Computed values

According to HSE06 hybrid DFT, La on Al's site near the interface of amorphous Al2O3 on amorphous InGa3Zn2O8 (0.4 Å into the amorphous InGa3Zn2O8 from interface 1, at a site bonded to 5 O, Fermi level at the VBM of amorphous InGa3Zn2O8, against double hcp La and fcc Al) (remark: one site in one model; includes a wider rearrangement of the stack; not converged with the cell's size; a hybrid's energy for a metal is a doubtful reference; not checked against measurements) has a defect formation energy in charge state +2 of -2.02 eV.
According to rev-vdW-DF2//r²SCAN+rVV10, the reaction SnH3* + H* → SnH2* + H2(g) (elimination from an adsorbed fragment; the group's H leaves with the other site's H) at two bonded surface atoms (Si-SnH3 and Si-H) on Si(110) (rest of the surface covered with H) (1.25 nm² supercell) (remark: not checked against measurements) has an energy barrier of 1.68 eV.
According to DFT (PBEsol), tetragonal (P42/nmc) ZrO2 with N on 1.56% of the anion sites and H on 1.56% of the anion sites (stress-free, Zr32O62NH cell) (remark: not checked against measurements) has a calculated E_g (counting any defect levels) of 3.55 eV.
According to r2SCAN meta-GGA, interstitial H near the interface of nitrided SiO2 on 4H-SiC(11-20) (0.2 Å into the 4H-SiC from interface 1, bonded to 1 N at charge +1, bonded to 1 Si at charge -1) (remark: one site in one model; the same calculation in HSE06 missed its lab check) has an effective Hubbard correlation energy U of the defect at charge 0 of -2.67 eV.
At the HSE06 ΔSCF on r²SCAN+rVV10 geometries level, a surface O atom (bonded to 3 Al, and to Hf of the adsorbate; 1.2 Å below the adsorbate-free surface's top heavy atom) beside intact adsorbed HfCl4 on hydroxylated α-Al2O3(1-102), with 4.1 terminal OH and 4.1 bridging OH per nm² (coverage 0.82 per nm²) (remark: its lab check passed, but had no case like this; a bond of the surface opens) shows an O 1s binding energy (referenced to the vacuum level of the adsorbate-free surface, calibrated to one measured line) of 535.55 eV and an O 1s BE shift from the substrate signal of -0.21 eV.
According to HSE06 hybrid DFT, Ga on In's site next to Mo on In's site in bixbyite In2O3 in Ia-3 (in its lowest form at each charge) (remark: the supercell may bias an open shell's anisotropy; its two charges lie on unlike sites or axes; not checked against measurements) has a defect level E(+3/+2) − E_v, hydrostatic strain with ΔV/V₀ = -1.5% of 1.563 eV, a defect level E(+3/+2) − E_v, hydrostatic strain with ΔV/V₀ = +1.5% of 1.711 eV, an ε(+3/+2) − E_VBM at -2% (001) biaxial strain, lowest-energy orientation of 1.478 eV, an ε(+3/+2) − E_VBM at +2% (001) biaxial strain, lowest-energy orientation of 1.690 eV, a (+3/+2) charge transition level above the VBM at -1% strain under uniaxial stress along [110], most favorable defect orientation of 1.634 eV and a (+3/+2) charge transition level above the VBM at +1% strain under uniaxial stress along [110], most favorable defect orientation of 1.664 eV.
At the PBEsol ΔSCF on r²SCAN+rVV10 geometries level, a surface Co atom (bonded to 9 Co, and to In of the adsorbate; level with the adsorbate-free surface's top heavy atom; one of 2 alike) beside the adsorbed product of the step InMe3 → InMe2* + Me* on adsorbate-free Co(0001) (coverage = 1.19/nm2) (remark: its lab check passed, but had no case like this; its calibration, in a metal, may not carry over; the product may have lower forms; about the mean of a spin-split line) shows a binding energy of the Co 2p3/2 photoemission line (zero at the Fermi level, calibrated using one measured line) of 778.23 eV.
At the DFT (PBEsol) level, GaN:Ca (rock salt, 18.8 cation% Ca, 6.25% of N sites vacant for charge compensation) (fully relaxed, single Ga39Ca9N45 SQS) (remark: not checked against measurements) shows an a of 4.427 angstrom.
At the PBEsol at r²SCAN's lattice level, the (Vac_{O} + H_{i}) complex in α-quartz germanium(IV) oxide (charge -1, C2 symmetry, local vibrational mode: the 3rd highest of 4, mostly of atoms other than the defect's H, in a phonon gap) (remark: its lab check passed, but had no case like this; the structure may be metastable in r2SCAN) shows a mode frequency (harmonic) of 395 cm-1.
According to PBEsol on rescaled r²SCAN geometries, a freestanding (110) thin film (t = 0.62 nm) of osmium monosilicide in Pm-3m (thickness of 3 atomic planes) (remark: not checked against measurements) has a per-atom excess energy E_exc vs. bulk (0 K) of 0.542 eV per atom and an effective surface energy γ_eff at 0 K (excess energy per nominal area) of 2.13 J m⁻².
According to LAK on r²SCAN geometries, an H atom (of a hydroxyl; nearest O at 0.969 and 2.77 Å; its O has Ga at 1.93 Å (which has 4 O), Zn at 2.07 Å (4 O), Zn at 2.31 Å (5 O)) at interstitial H (charge +1; as a hydroxyl; nearest metals Ga at 2.5 Å, Zn at 2.6 Å, Zn at 2.9 Å, Zn at 2.9 Å and Zn at 3.0 Å) in amorphous Ga-Zn oxide (Ga:Zn = 1:5) (remark: such values missed their lab check, which had only other elements; a learned potential made the glass) has a ²H NMR quadrupolar coupling parameter C_Q of 0.294 MHz and a η_Q of 0.04.
At the DD-r²SCAN level, the (Sc_{Si} + Vac_{C}) complex in 4H-carborundum (hk pair with h on the C sublattice and k on the Si sublattice, net magnetic moment 0 μB when the charge is -1 and 1 μB when it is -2) (remark: the spin is unsure; a lower electronic state was found; such values missed their lab check) shows a vertical emission energy for recombination of a conduction band electron with the defect in charge state -1 of 0.22 eV, a vertical absorption energy for exciting an electron from the defect at charge -2 to the conduction band of 1.21 eV, a vertical emission energy for radiative hole capture at charge state -2 of 2.29 eV and an optical ionization energy (vertical) for hole detrapping from charge -1 of 3.28 eV.